Task: estimate the r2SCAN result for AuPtGd (Pnma) (remark: the magnetic order is undecided).
Answer: net moment 2.4 μB per atom

Task: estimate the HSE06 result for BaSrSF2 (P3m1).
Answer: net moment 0.0 μB per atom

Task: estimate the r2SCAN+rVV10 result for NdSb₇Te₂ (R3̄m) (remark: 4f moments left out).
Answer: net moment 0.0 μB per atom

Q: What does r2SCAN+rVV10 give for cheremnykhite (V₂Zn₃Pb₃TeO₁₄)?
A: The net moment is 0.0 μB per atom.